Calculated properties

* the aqueous cleavage of the Zr-O bond of Zr(OSiH3)2(OH)-OSiH3 (a cluster model of a silicate of Zr) by water, 3 further explicit waters, in pure water, hydrolysis: ωB97M-V/C-PCM//B3LYP-D4 (remark: this method missed its lab check; the metal has fewer neighbors than in many solids, so may react far more easily than its film; the metal may hold too few waters; ωB97M-V's barriers on metals are below measured ones; forms with a further bridge, which can be much lower, were left out) Gibbs free energy barrier at 25 °C (largest rise from the reactants or any preceding minimum) 66.3 kJ/mol, log10 of the reaction rate per bond in 1/s from the Eyring equation for pure water at 25 °C 1.2
* breaking of the Si-O bond by H2O attack on Si(CH₃)F₂-OSiH₃ (a molecular model of low-k organosilicate) in aqueous media, 3 further explicit waters, in pure water, associative path: r²SCAN-D4/SMD//B3LYP-D4 (remark: this method missed its lab check) Gibbs free energy barrier at 25 °C (largest rise from the reactants or any preceding minimum) 60.4 kJ/mol, log10 of the reaction rate per bond in 1/s from the Eyring equation for pure water at 25 °C 2.2
* reaction of the HF₂⁻ ion with Si(SiH₃)(SnH₃)(OH)-H (a cluster model of SiGeSn) in water that breaks the Si-H bond, 3 further explicit waters, etchant at 1 mol/L, associative path: r²SCAN-D4/SMD//B3LYP-D4 (remark: this method missed its lab check) Gibbs free energy barrier at 25 °C (largest rise from the reactants or any preceding minimum) 51.3 kJ/mol, decadic logarithm of the Eyring–Polanyi rate per bond in s⁻¹ at 25 °C with etchant at 1 mol dm⁻³ 3.8
* the aqueous cleavage of the Si-N bond of Si(CH3)3-NHSiH3 (a cluster model of SiCN) by H3PO4 with H3O⁺, 3 further explicit waters, etchant at 1 mol/L, its parts already together, direct path with no adduct: LC-ωPBE-D3(BJ)/SMD//B3LYP-D4 (remark: this method missed its lab check; ωB97M-V's Si-N barriers are far below those from measured etch rates) Gibbs free energy barrier at 25 °C (largest rise from the reactants or any preceding minimum) 32.3 kJ/mol, base-10 logarithm of the per-bond Eyring rate in s⁻¹ at 25 °C and a pre-associated etchant concentration of 1 mol L⁻¹ 7.1
* Si–C bond cleavage by aqueous HF₂⁻ in the low-k organosilicate cluster model Si(OH)₃-CH₃, 6 further explicit waters, etchant at 1 mol/L, associative path: LC-ωPBE-D3(BJ)/SMD//B3LYP-D4 (remark: this method missed its lab check) Gibbs free energy barrier at 25 °C (largest rise from the reactants or any preceding minimum) 156.6 kJ/mol, decadic logarithm of the Eyring–Polanyi rate per bond in s⁻¹ at 25 °C with etchant at 1 mol dm⁻³ -14.6
* aqueous cleavage of the Si-O bond of SiF-O at a corner of the cube Si8O12, whose other corners bear H (a cluster model of SiO2) by HF with H3O⁺, 3 further explicit waters, etchant at 1 mol/L, its parts already together, associative path: r²SCAN-D4/SMD//B3LYP-D4 (remark: this method missed its lab check) Gibbs free energy barrier at 25 °C (largest rise from the reactants or any preceding minimum) 75.3 kJ/mol, base-10 logarithm of the per-bond Eyring rate in s⁻¹ at 25 °C and a pre-associated etchant concentration of 1 mol L⁻¹ -0.4
* aqueous cleavage of the Si-H bond of Si-H on the dimer of a nine-atom cage cut from Si(100) and capped with H (a cluster model of silicon) by OH⁻ with N(CH3)4⁺, 3 further explicit waters, etchant at 1 mol/L, its parts already together, associative path: r²SCAN-D4/SMD//B3LYP-D4 (remark: this method missed its lab check) Gibbs free energy barrier at 25 °C (largest rise from the reactants or any preceding minimum) 52.8 kJ/mol, base-10 logarithm of the per-bond Eyring rate in s⁻¹ at 25 °C and a pre-associated etchant concentration of 1 mol L⁻¹ 3.5
* Si-Si bond oxidation by H₂O₂ in water (silicon cluster model SiH₂(SiH₃)-SiH₃), 1 further explicit water, etchant at 1 mol/L, an alternative to the lowest path found, one-step oxidation: r²SCAN-D4/SMD//B3LYP-D4 (remark: this method missed its lab check) Gibbs free energy barrier at 25 °C (largest rise from the reactants or any preceding minimum) 118.7 kJ/mol
* Si–O bond cleavage in Si(C₂H₅)(CH₃)₂-OSiH₃ (silylated oxide or low-k film cluster model) by HF₂⁻ in aqueous solution, 3 further explicit waters, etchant at 1 mol/L, an alternative to the lowest path found, direct path with no adduct: PBE0-D3(BJ)/SMD//B3LYP-D4 (remark: this method missed its lab check) Gibbs free energy barrier at 25 °C (largest rise from the reactants or any preceding minimum) 100.0 kJ/mol
* aqueous cleavage of the In-O bond of In(OH)₂(H₂O)-OZn(OH)(H₂O)₂ (a cluster model of an oxide of In, Ga, Zn or Sn, such as IGZO or ITO) by HF, 3 further explicit waters, etchant at 1 mol/L, a path on which the metal first binds the new group: ωB97M-V/C-PCM//B3LYP-D4 (remark: this method missed its lab check; the metal has fewer neighbors than in many solids, so may react far more easily than its film; the metal may hold too few waters; ωB97M-V's barriers on metals are below measured ones; forms with a further bridge, which can be much lower, were left out) Gibbs free energy barrier at 25 °C (largest rise from the reactants or any preceding minimum) 26.8 kJ/mol, decadic logarithm of the Eyring–Polanyi rate per bond in s⁻¹ at 25 °C with etchant at 1 mol dm⁻³ 8.1
* Si–O bond cleavage in Si(OH)₂F-OSiH₃ (a cluster model of SiO₂) by HF in aqueous solution, 2 further explicit waters, etchant at 1 mol/L, associative path: LC-ωPBE-D3(BJ)/SMD//B3LYP-D4 (remark: this method missed its lab check) Gibbs free energy barrier at 25 °C (largest rise from the reactants or any preceding minimum) 50.9 kJ/mol, decadic logarithm of the Eyring–Polanyi rate per bond in s⁻¹ at 25 °C with etchant at 1 mol dm⁻³ 3.9
* aqueous cleavage, by acid hydrolysis with H₃O⁺, of the Hf-O bond of Hf(OSiH₃)₂(OH)-OSiH₃ in a cluster model of hafnium silicate, 3 further explicit waters, etchant at 1 mol/L, hydrolysis: LC-ωPBE-D3(BJ)/SMD//B3LYP-D4 (remark: this method missed its lab check; the metal has fewer neighbors than in many solids, so may react far more easily than its film; the metal may hold too few waters; ωB97M-V's barriers on metals are below measured ones; forms with a further bridge, which can be much lower, were left out) Gibbs free energy barrier at 25 °C (largest rise from the reactants or any preceding minimum) 57.8 kJ/mol, decadic logarithm of the Eyring–Polanyi rate per bond in s⁻¹ at 25 °C with etchant at 1 mol dm⁻³ 2.7
* aqueous-phase oxidation of SiF₃-H at the Si-H bond by the ClO⁻ anion, 3 further explicit waters, etchant at 1 mol/L, an alternative to the lowest path found, multistep oxidation: DLPNO-CCSD(T)/CBS//B3LYP-D4 plus ωB97M-V/SMD solvation (remark: this method missed its lab check; rough, as a constrained structure stands in for a saddle; only the oxidant's O transfer was searched, and its Cl transfer may be much faster) Gibbs free energy barrier at 25 °C (largest rise from the reactants or any preceding minimum) 52.1 kJ/mol
* scission of the Si-N bond of Si(NH₂)(OH)₂-NH₂ (a Si3N4 model cluster) by H₂PO₄⁻ in aqueous solution, 3 further explicit waters, etchant at 1 mol/L, an alternative to the lowest path found, associative path: ωB97M-V/SMD//B3LYP-D4 (remark: this method missed its lab check; ωB97M-V's Si-N barriers are far below those from measured etch rates) Gibbs free energy barrier at 25 °C (largest rise from the reactants or any preceding minimum) 30.8 kJ/mol
* acidic Si–O hydrolysis (cluster: Si(OSiH₃)F₂-OSiH₃, model for: SiO₂, etchant: aq. H₃O⁺), no further explicit waters, etchant at 1 mol/L, associative path: LC-ωPBE-D3(BJ)/SMD//B3LYP-D4 (remark: this method missed its lab check; with so few waters the barrier may be far off) Gibbs free energy barrier at 25 °C (largest rise from the reactants or any preceding minimum) 105.5 kJ/mol, decadic logarithm of the Eyring–Polanyi rate per bond in s⁻¹ at 25 °C with etchant at 1 mol dm⁻³ -5.7
* aqueous-phase Si–N bond breaking by H₃PO₄ in silicon nitride modeled by the SiF₃-NHSi(NH₂)₃ cluster, 3 further explicit waters, etchant at 1 mol/L, associative path: r²SCAN-D4/SMD//B3LYP-D4 (remark: this method missed its lab check; ωB97M-V's Si-N barriers are far below those from measured etch rates) Gibbs free energy barrier at 25 °C (largest rise from the reactants or any preceding minimum) 28.5 kJ/mol, decadic logarithm of the Eyring–Polanyi rate per bond in s⁻¹ at 25 °C with etchant at 1 mol dm⁻³ 7.8